Computed values

crystal, system, method, remark, unrelaxed removal energy of neutral OH (all atoms fixed) [eV]
"fluorinated monoclinic HfO2(001), with 7.6 bridging F per nm², then modified (added HF: 0.9 per nm²)", "recoil ejection of OH from the surface, center-of-mass impulse on OH along the outward normal, with its O atom 0.96 Å below the highest atom and 2 O-Hf bonds to the substrate, cell area 1.06 nm², T = 0 K", r2SCAN, not checked against measurements, 6.43